Calculated properties

La6Gd2O11 in P63mc was studied in r2SCAN, where its cell volume per atom equals 17.4 Å³/atom.
Within r2SCAN, the Co8Ir8Sc6Si7(100) surface in Fm-3m is found to have a surface formation energy of 2.20 J m⁻².
Within r2SCAN, N5NbNiTi2 in Cmcm is found to have a D_calc of 6.03 g/cm^3, a decomposition energy (negative if stable) of 92 meV atom⁻¹ and a cohesive energy Ec of 6.05 eV per atom.
In experiments on PdTe2 (P-3m1), the density is 8.29 g/cm³ (CdI2 type, polycrystal). PdTe2 in P-3m1 was studied in PBEsol, where its D_calc equals 8.38 g/cm^3, its decomposition energy (negative if stable) equals -49 meV atom⁻¹ and its density of states at the Fermi level equals 0.48 per eV per atom.